crystal & symmetry & system & theory & remark & result \\
\hline
beta-Ga$_{2}$O$_{3}$ & - & substitutional Mg impurity at the Ga site (MgGa), charge 0, spin 1/2, on the Ga site with 6 O at a mean 2.00 Å, about C1 symmetry, nucleus: Mg with 6 O at 1.98 to 2.15 Å, part of the defect, 2.15 Å from the atom with the most spin & r2SCAN on HSE06 geometries & the isotropic part lacks core polarization & ²⁵Mg isotropic hyperfine coupling constant 1.95 MHz; axial component b of the ²⁵Mg hyperfine tensor (A$_{∥}$ = A$_{iso}$ + 2b) -0.19 MHz \\
the gas-phase dissociative ionization e⁻ + Al(iPr)Cl2 → Al(iPr)Cl + Cl⁺ + 2 e⁻ & - & - & r2SCAN-D4//ωB97X-D3(BJ) & not checked against measurements & thermochemical threshold E$_{th}$(0 K) 18.01 eV \\
Te-substituted anatase TiO$_{2}$ (4 Te on Ti sites per 8 formula units) & - & one quasi-random cell, stress-free, space group P1, the ideal anatase cell's axes a ≤ b, single domain at 0 K and fixed strain & LDA & the same calculation in r2SCAN+rVV10 missed its lab check; the anatase cell is partly reconstructed; functionals give different forms of the anatase cell; the cell is polar, so this may be a frozen ferroelectric's response & ε$_{r}$ along c between E = −1 and +1 MV/cm 37.0; electric polarisation induced by a 1 MV/cm field in the less polarisable sense of the c axis 3.10 μC cm⁻²; electrostatic energy density stored under a c-axis field of 1 MV/cm in the stiffer sense 1.55 J/cm³; induced polarization P$_{ind}$ at E = 1 MV/cm (along c, softer polarity) 3.26 μC cm⁻²; stored energy density at 1 MV/cm along c (softer field polarity) 1.65 J/cm³ \\
Al$_{3}$Nb intermetallic & #139 & Al-on-Nb antisite defect (AlNb), D022 structure & RPBE + defect scattering theory & not checked against measurements; only the initial slope, as a whole at.% may add far less; may not be converged with the cell's size & orientationally averaged specific residual resistivity (dilute limit) 207 μΩ cm per at.% \\
the aqueous equilibrium [SiO2(OH)2]²⁻ + C2H4O2 ⇌ [SiO2(C2H3O2)(OH)]²⁻ + H2O & - & ligand, in any protonation state: acetate & ωB97M-V/SMD//B3LYP-D4 with no outer waters & not checked against measurements, and ωB97M-V/SMD's mean absolute error on binding constants is 8.1 log units & log K value for the reaction at 25 °C 0.1; standard reaction Gibbs energy at 25 °C -0.7 kJ mol⁻¹ \\
atomic H adsorbed on Si0.5Ge0.5(100), with OH on each dimer's Si and H on its Ge, on alternate sides of the row & - & coverage 0.82 per nm² & ωB97M-V//r2SCAN+rVV10 & not checked against measurements; one random arrangement of the alloy; a bond of the surface opens & ΔE$_{ads}$ (negative means binding) -1.56 eV; adsorption energy with respect to 1/2 H$_{2}$(g) 0.80 eV \\
amorphous InGaZnO4 (cooled at 270 K/ps) & - & O atom (neighbours Ga at 1.82 Å (which has 4 O), Zn at 1.95 Å (4 O), In at 2.09 Å (3 O); 2.6 Å from the defect) at an O vacancy (charge 0; the missing O was bonded to 1 In and 3 Zn; nearest metals In at 1.4 Å, Zn at 1.7 Å, Zn at 2.1 Å, Zn at 2.4 Å and Ga at 3.7 Å) & HSE06 on r2SCAN geometries & such values missed their lab check; a learned potential made the glass; the sign means little, as η is near 1 & NQCC C_Q for ¹⁷O -5.67 MHz; electric-field-gradient (EFG) asymmetry η 0.90 \\
TiCl3 adsorbed on Al-terminated Al3Ti(110) & - & - & detailed balance with unit sticking on rev-vdW-DF2 & this method missed its lab check on binding energies & log10(k$_{d}$/s⁻¹) for desorption at 200 °C -9.6; log10(k$_{d}$/s⁻¹) for desorption at 300 °C -4.9; log10(k$_{d}$/s⁻¹) for desorption at 400 °C -1.6 \\
one Cu atom on suspended graphene with a hexa-vacancy comprising one hexagonal ring & - & - & RPBE on r2SCAN+rVV10 geometries & the same calculation in r2SCAN+rVV10 missed its lab check & E$_{b}$ at the lowest-energy site, relative to the free atom (positive = bound) 4.90 eV; energy at the most stable site relative to an adatom on the pristine sheet -5.00 eV \\
Rh(211) with adsorbed CH$_{2}$CO & - & - & detailed balance with unit sticking on r2SCAN+rVV10//rev-vdW-DF2 & the same calculation in rev-vdW-DF2 missed its lab check on binding energies; the slab's lower magnetic state isn't used & log10(k$_{d}$/s⁻¹) for desorption at 200 °C -7.6; log10(k$_{d}$/s⁻¹) for desorption at 300 °C -3.2; log10(k$_{d}$/s⁻¹) for desorption at 400 °C 0.0 \\
B1 MgO & - & magnesium divacancy (VMg–VMg), in its lowest form at each charge & HSE06 & not checked against measurements & relaxation volume ΔV$_{rel}$ of the -2 charge state, Fermi energy at the valence band edge 7.1 Å3; relaxation volume (charge state -2, electron reservoir at the CBM) -13.5 Å3 \\
amorphous SrTiO$_{3}$ network & - & reaction Ti-O + H2O → Ti-OH + H-O of one molecule with one Ti-O bond, at one 1.8 Å bond picked for a low transition state, with the attacked Ti bonded to 5 O, and the leaving O to 1 Ti and 3 Sr at angles of 100°, 100° and 106° to the bond & PBE0-D3(BJ) on r2SCAN+rVV10 geometries & barely checked against measurements; a learned potential made the glass; other bonds change too; probably about 0.2 eV too low, to judge by coupled cluster on molecules; the search is unsure in glasses with a metal; the attacked bond doesn't fully break; a higher saddle may lie on the way & transition-state energy relative to the gas-phase molecule and pristine glass -0.64 eV \\